Computed values

Q: What does DD-RSH-CAM give for Sc$_{2}$S$_{3}$ in R$\bar{3}$, rhombohedral?
A: The theoretical energy gap is 3.37 eV.
In experiments on Sc2S3 (Fddd), the band gap is 2.78 eV.

Q: What does HSE give for HgTl$_{5}$Te$_{2}$ in I4/mcm, tetragonal?
A: The theoretical energy gap is 0.00 eV.

Task: estimate the Eliashberg theory (on r2SCAN's linear response, with PBEsol's spin-orbit correction) result for Ti$_{3}$PtC$_{2}$ in P6$_{3}$/mmc, hexagonal.
Answer: product λ⟨ω²⟩ of EPC constant and mean square phonon frequency in r2SCAN, with any SOC correction 534 meV² and electron-phonon-coupling-weighted log-average phonon energy 14.3 meV

Task: estimate the Boltzmann equation in the hybrid HSE06 result for Sc2InN in P63/mmc (temperature: 750) (remark: without scattering by electrons; metallic, and in good metals electrons carry most of the heat; the lattice part leaves out scattering by electrons, so may be too high).
Answer: mean phonon thermal conductivity at 750 K from Boltzmann transport with the HSE06 hybrid functional 3.85 W/(m K), HSE06-BTE phonon thermal conductivity at 750 K, minimised over all directions 2.87 W/(m K) and κ$_{L}$ anisotropy (max/min) at 750 K from the HSE06 phonon BTE 1.51